{"compound": "La2RhPt4Ga3", "space_group": "No. 115", "method": "DFT (r2SCAN)", "interband contribution to ε2 at 0.5 eV": 77, "interband contribution to ε2 at 0.75 eV": 47, "interband contribution to ε2 at 1 eV": 38, "interband contribution to ε2 at 1.25 eV": 30, "interband contribution to ε2 at 1.5 eV": 25, "interband contribution to ε2 at 2 eV": 19}
{"compound": "Sc2Cu3Ga4", "space_group": "Cmce", "method": "DFT (r2SCAN)", "interband contribution to ε2 at 0.5 eV": 120, "interband contribution to ε2 at 0.75 eV": 59, "interband contribution to ε2 at 1 eV": 39, "interband contribution to ε2 at 1.25 eV": 34, "interband contribution to ε2 at 1.5 eV": 23, "interband contribution to ε2 at 2 eV": 15}
{"compound": "SrCaGa2Al2", "space_group": "P-3m1", "method": "DFT (r2SCAN)", "interband contribution to ε2 at 3 eV": 15, "interband contribution to ε2 at 5 eV": 5.8}
{"compound": "W3Al2Si4", "space_group": "No. 5", "method": "DFT (r2SCAN)", "interband contribution to ε2 at 3 eV": 17, "interband contribution to ε2 at 5 eV": 23}
{"compound": "ZrCu2Al2", "space_group": "No. 139", "method": "DFT (r2SCAN)", "interband contribution to ε2 at 3 eV": 16, "interband contribution to ε2 at 5 eV": 8.7}
{"compound": "Ta3Si2", "space_group": "P4/mbm", "method": "DFT (r2SCAN)", "interband contribution to ε2 at 0.5 eV": 61, "interband contribution to ε2 at 0.75 eV": 48, "interband contribution to ε2 at 1 eV": 37, "interband contribution to ε2 at 1.25 eV": 28, "interband contribution to ε2 at 1.5 eV": 28, "interband contribution to ε2 at 2 eV": 21}
{"compound": "Fe6CoAl", "space_group": "P4/mmm", "method": "DFT (r2SCAN)", "interband contribution to ε2 at 0.5 eV": 66, "interband contribution to ε2 at 0.75 eV": 40, "interband contribution to ε2 at 1 eV": 37, "interband contribution to ε2 at 1.25 eV": 28, "interband contribution to ε2 at 1.5 eV": 26, "interband contribution to ε2 at 2 eV": 18}
{"compound": "Ta2S", "space_group": "No. 129", "method": "r²SCAN+rVV10", "interband contribution to ε2 at 0.5 eV": 72, "interband contribution to ε2 at 0.75 eV": 55, "interband contribution to ε2 at 1 eV": 44, "interband contribution to ε2 at 1.25 eV": 39, "interband contribution to ε2 at 1.5 eV": 26, "interband contribution to ε2 at 2 eV": 17}
{"compound": "Y2Ni7Al12", "space_group": "P-6", "method": "DFT (r2SCAN)", "interband contribution to ε2 at 3 eV": 19, "interband contribution to ε2 at 5 eV": 9.1}
{"compound": "CaNi4P3", "space_group": "No. 123", "method": "DFT (r2SCAN)", "interband contribution to ε2 at 3 eV": 9.7, "interband contribution to ε2 at 5 eV": 8.1}
{"compound": "YCo2SiC", "space_group": "No. 63", "method": "DFT (r2SCAN)", "interband contribution to ε2 at 3 eV": 13, "interband contribution to ε2 at 5 eV": 7.5}
{"compound": "Sr3Ag2O5", "space_group": "No. 71", "method": "DFT (r2SCAN)", "interband contribution to ε2 at 0.5 eV": 0.15, "interband contribution to ε2 at 0.75 eV": 5.7, "interband contribution to ε2 at 1 eV": 6.6, "interband contribution to ε2 at 1.25 eV": 2.4, "interband contribution to ε2 at 1.5 eV": 0.79, "interband contribution to ε2 at 2 eV": 1.2}